Calculated properties

r²SCAN predicts that Mg2HfV in P4/nmm, no. 129 has a calculated density of 5.71 g/cm3, an energy relative to competing phases of 16 meV atom⁻¹, an atomisation energy per atom of 3.60 eV per atom and a N(EF) of 0.59 per eV per atom.